According to PBE0, the magnesium–carbon complex (Mg(Hf)–C(O)) in m-HfO2 has a binding energy (positive if they attract) (C_O(+4) + Mg_Hf(-2) → C_O–Mg_Hf(+2)) of 3.44 eV, a binding energy (positive if they attract) (C_O(+3) + Mg_Hf(-2) → C_O–Mg_Hf(+1)) of 2.61 eV, a binding energy (positive if they attract) (C_O(+2) + Mg_Hf(-2) → C_O–Mg_Hf(0)) of 2.04 eV, a binding energy (positive if they attract) (C_O(0) + Mg_Hf(-2) → C_O–Mg_Hf(-2)) of 0.47 eV and a binding energy (positive if they attract) (C_O(-2) + Mg_Hf(-2) → C_O–Mg_Hf(-4)) of -1.53 eV.